Calculated properties

At the r2SCAN level, TlGe3TeI5 [P3m1] shows a volume of 36.7 Å³/atom.
At the r2SCAN level, LuYCd2 [Fm-3m] shows a volume of 25.1 Å³/atom.
According to r²SCAN+rVV10, CaLa<sub>2</sub>S<sub>4</sub> [Cc] has a net magnetic moment of 0.00 μB/atom.
According to HSE06, NaAuO<sub>2</sub> [Cmcm] has a calculated least direct gap of 3.37 eV.
According to r²SCAN+rVV10, GaHf<sub>2</sub>SbTe<sub>2</sub> [P-4m2] has a calculated band gap of 0.00 eV.
According to r²SCAN, from the optical spectrum, CaCo<sub>2</sub>B<sub>2</sub> [I4/mmm] has a plasma energy of the free electrons of 2.16 eV.
According to r²SCAN+U, Li<sub>2</sub>NiF<sub>4</sub> [Cmmm] (remark: the magnetic order is undecided) has a largest atomic moment of 1.73 μB, a magnetisation of 0.00 T and a lead of parallel spins over the best other order of 0.0 meV per magnetic atom.
According to r²SCAN+rVV10, SrS<sub>4</sub>O<sub>13</sub> [P1] has a volume of 14.2 Å³/atom.
According to HSE06, Sr2YSbO6 [Fm-3m] has a calculated least direct gap of 5.50 eV.
At the r2SCAN level, ScRuGe [P-62m] shows a volume of 16.1 Å³/atom.
According to r²SCAN+rVV10, Cs<sub>2</sub>AlBS<sub>4</sub> [C2] has a calculated band gap of 3.74 eV.
According to r²SCAN+rVV10, RbAgClF<sub>2</sub> [I4/mcm] has a formation energy of -1.80 eV/atom.
At the PBE level, C15 ZrFe<sub>2</sub> shows a density of 7.76 g/cm³, an energy above competing phases of -105 meV/atom, a cohesive energy of 5.64 eV/atom and a states at Fermi level of 0.71 per eV per atom. Measurements on ZrFe2 (Fd-3m) find a density of 7614 kg/m³ (C15 Laves, polycrystal, X-ray density).
According to r2SCAN, ordered Zr<sub>0.5</sub>Ti<sub>0.5</sub>O<sub>2</sub> [I4<sub>1</sub>/amd] has a net magnetic moment of 0.00 μB/atom.
At the r²SCAN+rVV10 level, Th<sub>2</sub>O<sub>2</sub>NCl [Pmmn] shows a volume of 16.9 Å³/atom.
At the r2SCAN level, K<sub>2</sub>MgF<sub>4</sub> [I4/mmm] shows a density of 2.88 g/cm³, an energy above competing phases of -3 meV/atom and a cohesive energy of 4.39 eV/atom. Measurements on K2MgF4 (I4/mmm) find a density of 2.88 g/cm³ (pycnometry).
At the PBEsol, harmonic level, RuOsB<sub>2</sub> [Imm2] (element: Ru) shows a root-mean-square displacement of Ru along one axis at 298 K by PBEsol of 0.043 Å.
According to r²SCAN+rVV10, Li4Pt3Si [R32] has a net magnetic moment of 0.00 μB/atom.
At the PBEsol, quasi-harmonic to first order level, Ti<sub>2</sub>Mo<sub>2</sub>SnC<sub>3</sub> [P3m1] shows a mean linear thermal expansion at 300 K by PBEsol of 7.4 10⁻⁶/K, a mean linear thermal expansion from 300 to 1000 K by PBEsol of 8.8 10⁻⁶/K and a mean Grüneisen parameter at 300 K by PBEsol of 1.86.
According to r²SCAN, of the electrons alone, at long wavelengths, Li<sub>2</sub>CaSiO<sub>4</sub> [I-42m] has a refractive index of 1.703 and a birefringence of 0.021.
At the r²SCAN with spin-orbit coupling level, Ba<sub>2</sub>Pb [P6<sub>3</sub>/mmc] shows a band gap by r2SCAN with spin-orbit coupling of 0.00 eV.
At the r2SCAN level, LaAcAl<sub>2</sub>O<sub>6</sub> [P4/mmm] shows a density of 7.65 g/cm³, an energy above competing phases of 3 meV/atom and a cohesive energy of 6.77 eV/atom.
According to r²SCAN, of the electrons alone, at long wavelengths, Tl2Cu2ThTe4 [C2/m] has a birefringence of 0.091 and a refractive index of 3.324.
According to r²SCAN+rVV10, AuAlSi [F-43m] has a share of sunlight that a flat surface absorbs of 49 %, a plasmonic quality −ε1/ε2 at 633 nm of 0.00, a reflectance at 633 nm of 42 %, a transmittance of daylight through a film 10 nm thick of 30 %, a contrast of the reflectance between polarisations at 633 nm of 0 points and a mean ε2 of the transitions between bands from 800 to 2500 nm of 15.0.
According to r²SCAN+rVV10, Na<sub>5</sub>PS<sub>4</sub>Cl<sub>2</sub> [Amm2] has a net magnetic moment of 0.00 μB/atom.
At the r2SCAN level, AcHO [R-3m] shows a calculated least direct gap of 4.00 eV.
At the r2SCAN level, CsTi<sub>4</sub>Cu<sub>2</sub>Bi<sub>2</sub> [P4/mmm] shows a formation energy of -0.17 eV/atom.
According to PBEsol, NbBeSi [P6<sub>3</sub>/mmc] has a rise of pressure for each kelvin at fixed volume and 300 K by PBEsol of 4.10 MPa/K.
According to r2SCAN, Ba3Sr2Ge3 [P1] has a spin polarisation of the current, negative for the minority spin of 0.0 %, a lowest plasma frequency of any direction of 0.60 eV, a highest plasma frequency of any direction of 1.83 eV, a resistivity times mean free path of 69.3 10⁻¹⁶ Ω m², a resistivity times mean free path, along the best axis of 47.6 10⁻¹⁶ Ω m² and a resistivity times mean free path, along the worst axis of 310.2 10⁻¹⁶ Ω m².
At the r2SCAN level, Pd<sub>7</sub>Be [R3] shows a root-mean-square Fermi velocity of 1.41 10⁵ m/s.
According to r2SCAN, RbCuO [I4/mmm] has an electronic permittivity by r2SCAN of 3.65.
At the PBEsol, of the electrons alone level, monoclinic AlNbO4 [C2/m] shows a refractive index of 2.048 and a birefringence of 0.142.